First-principles data

We ran MACE-MPA-0 (machine-learned potential) on LiSbHf2O6 (I-42m) and found that its wavenumber of the lowest-lying optical phonon at the Brillouin zone centre (negative if imaginary) is -237.4 cm⁻¹.

When InBNSb (R3m) is calculated with PBEsol, the density of electronic states g(E) within roughly 0.2 eV on either side of the Fermi level is 0.128 states/eV per atom.

We ran PBEsol on a freestanding sheet of SnGeSSe (-1% uniaxial strain along a shortest lattice vector) and found that its direction-averaged hole mass m_h (harmonic mean) is 0.206 m0, its E(ε) − E(0) is 0.443 meV per atom and its uniaxial stress as force per unit width (positive for tension) is -0.632 N/m.

We ran PET-OMat-S (machine-learned potential) on ordered Sn0.25Ge0.125Si0.625 (Cmm2) and found that its bulk modulus K is 66 GPa.

In experiments on Mg2Pb (Fm-3m), the Debye temperature is 244 K. We ran PBEsol on Mg2Pb (Fm-3m) and found that its v_L (polycrystal) is 3.606 km/s, its polycrystalline shear wave velocity is 2.065 km/s and its Debye temperature from elastic constants is 229.0 K.

When BaPbH4 (P-6m2) (on the lattice of SrPbH4) is calculated with LDA, the density of electronic states g(E) within roughly 0.2 eV on either side of the Fermi level is 0.052 states/eV per atom.

We ran PBE+D3 on In3As2P (P3m1) and found that its formation energy is -0.24 eV per atom.

When CaCdZn10 (P6/mmm) (+3.6% uniaxial strain along [11-20]) is calculated with r2SCAN, the density of electronic states g(E) within roughly 0.4 eV on either side of the Fermi level is 0.307 states/eV per atom and the uniaxial stress (+ tensile, − compressive) is 0.478 GPa.